First-principles data

1. GeSi₅C₆ (P3m1): GFN1-xTB (tight binding) calculated band gap 2.4 eV
2. HfAu2 (I4/mmm), at 8 GPa: DFT (r2SCAN) (remark: without LO-TO splitting) ω_max(Γ) 159 cm^-1